## Ge3Sc10Te3 (No. 189)
r2SCAN+rVV10 results
surface energy of the lowest termination of the easiest face: 0.55 J/m²
work function of the lowest termination of the easiest face: 3.46 eV

## Ti2Sn3O10 (Cmm2), Ga on Sn's site
r2SCAN, against HSE06's band edges results
defect's deepest level, from the nearer band edge: 0.46 eV
defect's acceptor level, above the valence-band top: 0.46 eV

## Ag2MgGeO4 (I-4)
DFT-r2SCAN results
electronic permittivity by r2SCAN: 4.13

## Li2ZnGe3 (P3m1)
DFT-r2SCAN results
net moment: 0.00 μB per atom